{"compound": "tetragonal LiScBa2O4", "space_group": "No. 123", "method": "r2SCAN+D3(BJ)-ATM", "effective mass of electrons [m_0]": 0.59}
{"compound": "triclinic CdCu2SiS2TeSe", "space_group": "No. 1", "method": "PBEsol", "effective mass of electrons [m_0]": 0.11}
{"compound": "KSrRhF6", "space_group": "P312", "method": "r2SCAN-L", "remark": "doubtful", "effective mass of electrons [m_0]": 4.87}
{"compound": "monoclinic Ga4La4O4Se3S5", "space_group": "No. 6", "method": "HSE12s+SOC", "effective mass of electrons [m_0]": 0.53}
{"compound": "monoclinic InSc2BN4", "space_group": "No. 6", "method": "r2SCAN", "effective mass of electrons [m_0]": 0.21}
{"compound": "CdPb3Te4", "space_group": "Pmm2", "method": "r2SCAN", "effective mass of electrons [m_0]": 0.23}
{"compound": "monoclinic YLa3Se8", "space_group": "No. 8", "method": "PBEsol", "effective mass of electrons [m_0]": 0.33}
{"compound": "Tl2HSBr", "space_group": "P21/m", "method": "PBEsol", "effective mass of electrons [m_0]": 0.28}
{"compound": "tetragonal ZnHg2CdS4", "space_group": "No. 121", "method": "r2SCAN", "effective mass of electrons [m_0]": 0.09}
{"compound": "monoclinic As4Se3SBr4", "space_group": "No. 8", "method": "r2SCAN+D3(BJ)", "effective mass of electrons [m_0]": 0.47}
{"compound": "CsLuTeSe", "space_group": "R3m", "method": "TASK", "effective mass of electrons [m_0]": 0.49}
{"compound": "trigonal OsCa2O6", "space_group": "No. 147", "method": "PBEsol", "effective mass of electrons [m_0]": 1.14}